First-principles data

crystal; symmetry; system; method; remark; result
Co2GaGe; Fm-3m; neutral Ge vacancy, 32-atom cell; DFT (r2SCAN); -; "average DOS within approximately ±0.4 eV of the Fermi level 0.439 states/eV per atom; spin polarisation of the electronic states near the Fermi level 14.15 %; maximum spin magnetic moment on a single atom 0.760 Bohr magnetons"
Sc₃AsS₂; Immm, no. 71; neutral S interstitial, periodic cell with 30 atoms; r2SCAN+rVV10; -; average DOS within approximately ±0.4 eV of the Fermi level 0.415 states/eV per atom
B₆N₃P₂As; P3m1, no. 156; -; DFT (LDA); -; average DOS within approximately ±0.4 eV of the Fermi level 0.040 states/eV per atom
TaW4Ge2Si8; I4/mmm; -; DFT (LDA); -; average DOS within approximately ±0.4 eV of the Fermi level 0.195 states/eV per atom
yttrium ruthenium iridium silicide (YRuIrSi₂); I-4m2, no. 119; neutral vacancy on the Ru sublattice, periodic cell with 25 atoms; r2SCAN+D3(BJ); -; average DOS within approximately ±0.4 eV of the Fermi level 0.373 states/eV per atom
Pd₇ZnAs₂Te₂; I4/mmm, no. 139; neutral Te antisite on the As site, periodic cell with 24 atoms; r2SCAN+rVV10; -; average DOS within approximately ±0.4 eV of the Fermi level 0.385 states/eV per atom
A15 Nb₃Pt; Pm-3n, no. 223; Pb substitutional on Nb, 8.33% Pb doping; hybrid DFT (HSE06); -; average DOS within approximately ±0.4 eV of the Fermi level 0.650 states/eV per atom
Zr₄PdAg intermetallic; P4/mmm, no. 123; neutral vacancy on the Pd sublattice, periodic cell with 24 atoms; DFT (PBEsol); -; average DOS within approximately ±0.4 eV of the Fermi level 0.715 states/eV per atom
Sc₆SbAs₃S₂; P-1, no. 2; neutral N interstitial defect, periodic cell with 36 atoms; DFT (r2SCAN); -; average DOS within approximately ±0.4 eV of the Fermi level 0.303 states/eV per atom
tantalum niobium tin arsenide (Ta₂Nb₁₀Sn₃As); Pmmm, no. 47; Sb substitutional on Sn (next to 12 Nb), 1 out of 6; HSEsol; -; average DOS within approximately ±0.4 eV of the Fermi level 0.707 states/eV per atom
copper zinc aluminum telluride (Cu₂ZnAlTe₄); I-42m, no. 121; neutral Al antisite on the Cu site, periodic cell with 32 atoms; DFT (r2SCAN); -; average DOS within approximately ±0.4 eV of the Fermi level 0.305 states/eV per atom
yttrium scandium antimonide (YScSb₂); P-3m1, no. 164; -; optB86b-vdW; doubtful; average DOS within approximately ±0.4 eV of the Fermi level 0.240 states/eV per atom
TaNb15; Cmmm; -; DFT (r2SCAN); -; average DOS within approximately ±0.4 eV of the Fermi level 1.381 states/eV per atom
La2CuZn4Ga3; C222; -; DFT (PBEsol); -; average DOS within approximately ±0.4 eV of the Fermi level 0.470 states/eV per atom
Zr₅TaCoGa₂ intermetallic; Ama2, no. 40; far configuration; DFT (r2SCAN); -; "average DOS within approximately ±0.4 eV of the Fermi level 0.949 states/eV per atom; pair interaction energy E_int (negative values indicate attraction) 0.016 eV"
Pd5S2; P-1; neutral Pd vacancy (3-fold site), 28-atom cell; r2SCAN+SOC; -; average DOS within approximately ±0.4 eV of the Fermi level 0.572 states/eV per atom
tungsten phosphide (W₂P₃); C2/m, no. 12; neutral O interstitial defect, periodic cell with 30 atoms; DFT (PBEsol); -; average DOS within approximately ±0.4 eV of the Fermi level 0.364 states/eV per atom
Sr2RuCo3Ge4; C222; -; DFT (PBEsol); doubtful: it relaxed to a cell whose proportions differ from the given one's by over 8%; average DOS within approximately ±0.4 eV of the Fermi level 0.622 states/eV per atom
CaRu₄Sn₆ intermetallic; I-42m, no. 121; -; rMS-RPBEl; -; average DOS within approximately ±0.4 eV of the Fermi level 0.683 states/eV per atom
Pd₄In₃ intermetallic; R-3, no. 148; Ag substitutional on In, 1 out of 12; DFT (PBEsol); -; average DOS within approximately ±0.4 eV of the Fermi level 0.394 states/eV per atom
YIrSn intermetallic; Pnma, no. 62; -; TM; -; average DOS within approximately ±0.4 eV of the Fermi level 0.556 states/eV per atom
Zr₃Ir₂NiZn₂Ga; Cm, no. 8; -; TPSS; -; average DOS within approximately ±0.4 eV of the Fermi level 0.644 states/eV per atom
zirconium iridium phosphide (ZrIr₅P); P4/mmm, no. 123; -; PBEsol+SOC; -; average DOS within approximately ±0.4 eV of the Fermi level 0.610 states/eV per atom
yttrium nickel antimonide (Y₆NiSb₂); P-62m, no. 189; -; HISS; -; "average DOS within approximately ±0.4 eV of the Fermi level 0.490 states/eV per atom; spin polarisation of the electronic states near the Fermi level 10.56 %; maximum spin magnetic moment on a single atom 0.466 Bohr magnetons"